First-principles data

Within DD-RSH-CAM, strontium replacing cadmium in zinc-blende cadmium sulphide [No. 216] (remark: a charge may not be stable) is found to have a charge-state transition level (2+/0) referenced to the VBM of 0.29 eV and a charge-state transition level (2+/0) under the CBM of 2.39 eV. Within HSE06, a chlorine substitutional in diamond (carbon) (total magnetic moment 1 μB for q = +2 and 2 μB for q = +1) (remark: the spin is unsure) is found to have a charge-state transition level (2+/+) referenced to the VBM of 1.21 eV and a charge-state transition level (2+/+) under the CBM of 4.08 eV. Within HSE06, a complex of antisite silicon on the nitrogen sublattice and magnesium replacing silicon in β-silicon nitride (3-coordinate N site, mean N–Si bond length 1.73 Å, spin-only moments 1 μB (charge +2) and 0 μB (charge +1), charge +2 in a higher-lying local minimum) is found to have a charge-state transition level (2+/+) referenced to the VBM of 1.46 eV and a charge-state transition level (2+/+) under the CBM of 4.31 eV. one extra Ag atom in amorphous SiC:H containing 42% H (averaged over the lowest-energy site in each cell) was studied in PBEsol on r2SCAN geometries (remark: not checked against measurements; the glass is a bond-switching model), where its charge-state transition level (+/-) referenced to the VBM equals 1.15 eV. Mn on Ge's site in α-quartz GeO2 [P3121] was studied in DD-RSH-CAM (remark: less sure for a partly filled d or f shell; the carriers may be the host's own; a charge may not be stable; the host's gap may be too wide; this method missed its lab check), where its charge-state transition level (3+/+) referenced to the VBM equals 1.35 eV and its charge-state transition level (3+/+) under the CBM equals 7.03 eV. Tellurium replacing oxygen in α-aluminum oxide (total magnetic moment 0 μB for q = +4 and 1 μB for q = +3) was studied in r2SCAN (remark: it has rearranged away from the named sites; one charge is never the lowest (negative U); an unsure charge correction; this method missed its lab check), where its charge-state transition level (4+/3+) referenced to the VBM equals 2.57 eV and its charge-state transition level (4+/3+) under the CBM equals 4.58 eV. Hafnium replacing aluminum in Al8SbAs7 [No. 216] (site 16e of an ordered alloy, 4 As neighbours, ⟨d⟩ = 2.48 Å) was studied in r2SCAN with HSE06 band edges + a polaron self-interaction correction (remark: spin-orbit coupling matters here, and is left out; less sure for a partly filled d or f shell; this method missed its lab check), where its charge-state transition level (+/0) referenced to the VBM equals 1.36 eV and its charge-state transition level (+/0) under the CBM equals 0.29 eV. Within r2SCAN, platinum replacing titanium in rutile titania (total magnetic moment 1 μB for q = +1 and 0 μB for q = 0) (remark: depends on the cell's size; this method missed its lab check) is found to have a charge-state transition level (+/0) referenced to the VBM of 0.22 eV and a charge-state transition level (+/0) under the CBM of 2.00 eV.